HfTa3C4 (space group Pm-3m) by r²SCAN+D3(BJ)-ATM (remark: doubtful) → N(E) within ~0.4 eV of E_F 0.308 states/eV per atom
Ta3NbW2C6 (space group P-62m) by PET-OMat-S (machine-learned potential) → arithmetic mean of the Voigt and Reuss shear moduli 168.5 GPa, E_VRH 427.0 GPa, maximum zone-centre vibrational frequency of the computational cell 700.1 cm-1, enthalpy of mixing ΔH_mix from the P-6m2 end members TaNbC2 and TaWC2 4.401 meV/atom, Poisson's ratio (Hill) 0.267, longitudinal wave velocity of the polycrystalline aggregate 6.330 km/s
NiCuAl3 (space group P-3m1), Au substituting for Cu, 1 in 6 by r2SCAN meta-GGA → N(E) within ~0.4 eV of E_F 0.192 states/eV per atom
FeKSe2 (space group No. 15), neutral Fe vacancy (V_{Fe}), 32-atom supercell, referenced to the pure elements by DFT (PBEsol) → defect formation energy 2.14 eV
Zn2CdMg3O6 (space group No. 8), neutral Cd-on-Zn antisite defect (Cd_{Zn}) (site 1 of 2), 36-atom supercell, referenced to the pure elements by MACE-MPA-0 (machine-learned potential) → defect formation energy 0.98 eV
Ti2GeSi3 (space group P2/c), Nb substituting for Ti (14-fold site), 8.33% Nb by TPSS → N(E) within ~0.4 eV of E_F 0.341 states/eV per atom
anatase titania by DFT (PBE) → theoretical bandgap 2.13 eV [lab value: band gap = 3.15 eV (anatase)]
ordered RuGe0.25Si0.75 (space group No. 146), neutral Ru-on-Ge antisite defect (Ru_{Ge}), supercell of 32 atoms by r2SCAN meta-GGA → theoretical energy separation between the highest filled and lowest empty states 0.000 eV